Computed values

gas-phase ligand exchange CuCl + Al(N(CH3)2)3 → Cu(N(CH3)2) + Al(N(CH3)2)2Cl
functional: ωB97X-D3(BJ)
S(products) − S(reactants) at 298 K and 1 bar: 34.6 J/(mol K)
ΔZPE of reaction: -2.1 kJ mol⁻¹

YIr2Si2 (#139)
functional: PBEsol
remark: not checked against measurements
specific Sharvin conductance, (001) plane: 0.573 ×10¹⁵ S/m²
specific Sharvin conductance, (100) plane: 0.409 ×10¹⁵ S/m²
specific Sharvin conductance, (110) plane: 0.393 ×10¹⁵ S/m²
specific Sharvin conductance, (101) plane: 0.438 ×10¹⁵ S/m²
specific Sharvin conductance, (111) plane: 0.420 ×10¹⁵ S/m²
⟨G/A⟩ in the ballistic limit, averaged over all plane normals: 0.468 ×10¹⁵ S/m²

amorphous InGaZnO4, O atom (of a hydroxyl; neighbours Ga at 2.02 Å (which has 5 O), In at 2.28 Å (6 O), In at 2.33 Å (5 O); H at 0.983 Å; 0.98 Å from the defect) at interstitial H (charge +1; as a hydroxyl; nearest metals In at 2.5 Å, In at 2.7 Å, In at 2.7 Å, Ga at 2.7 Å and Ga at 2.8 Å)
functional: LAK on r2SCAN geometries
remark: such values missed their lab check; a learned potential made the glass
C_Q(¹⁷O): -5.24 MHz
electric-field-gradient (EFG) asymmetry η: 0.44

Cl atom loss from gaseous SnClI to form SnI
functional: r2SCAN-D4//ωB97X-D3(BJ)
remark: not checked against measurements
dissociation energy at 0 K: 3.86 eV